Calculated properties

At the EAM (force field) level, NiPdCo4 [Amm2, no. 38] shows a bulk modulus B0 of 175 GPa.
At the PBEsol level, PdRu3Zr2Si3 [Amm2, no. 38] shows a bulk modulus B0 of 213 GPa.
According to MACE-MPA-0 (machine-learned potential), antiperovskite Sr3SnO [Pm-3m] has a bulk modulus B0 of 46 GPa.
At the PBEsol level, Mg2ScZn [I4/mmm] shows a bulk modulus B0 of 55 GPa.
According to PET-MAD-S 1.6 (machine-learned potential), PtZr2Si2 [Immm, no. 71] has a bulk modulus B0 of 146 GPa.
At the MACE-MPA-0 (machine-learned potential) level, CdZnSnCaO4 [Pm, no. 6] (remark: doubtful: the cell is unstable against strain in DFT) shows a bulk modulus B0 of 67 GPa.
At the AM05 level, NbTaO5 [Cm, no. 8] shows a bulk modulus B0 of 75 GPa.
According to MACE-MPA-0 (machine-learned potential), Ni4Co2PtMnB8 [Cm, no. 8] has a bulk modulus B0 of 242 GPa.
At the MACE-MPA-0 (machine-learned potential) level, NiPtFeMo [I-4m2, no. 119] shows a bulk modulus B0 of 238 GPa.
At the HISS level, Zr3GeO8 [P-43m] shows a bulk modulus B0 of 255 GPa.
According to SevenNet-l3i5 (machine-learned potential), Sn2CuNiPd4 [Pmmm, no. 47] has a bulk modulus B0 of 134 GPa.
At the PET-OMat-S (machine-learned potential) level, Cr4AgZnTe4Se4 [Imm2] shows a bulk modulus B0 of 58 GPa.
At the r2SCAN level, Cd6SSe5 [P31m, no. 157] shows a bulk modulus B0 of 53 GPa.
According to PET-MAD-S 1.6 (machine-learned potential), GaHg2LiTe4 [I-42m, no. 121] has a bulk modulus B0 of 33 GPa.
At the rVV10 level, SnCdAt4 [P2_1/m, no. 11] shows a bulk modulus B0 of 19 GPa.
At the MACE-MPA-0 (machine-learned potential) level, Y6RhZn5 [Cmmm] shows a bulk modulus B0 of 63 GPa.